DFT results

Q: What does r2SCAN give for monoclinic Bi₂(SeO₃)₃ (P2₁/c)?
A: The bulk modulus is 29 GPa.

Task: estimate the r2SCAN result for orthorhombic Ba₄Pd₅PtP₆ (Immm).
Answer: bulk modulus 92 GPa